According to HSE, a C atom (bonded to 1 H at 1.09 Å and 3 Si at 1.79 to 1.84 Å; bonded to the added H; 1.0 Å into the 4H-SiC from the interface) at N on C's site with added H (charge 0; 2.1 Å into the 4H-SiC from the interface) in a stack of SiO2 on (11-20) 4H-SiC (remark: one small model of the interface) has a C IAO charge (ground state) of -1.11 e.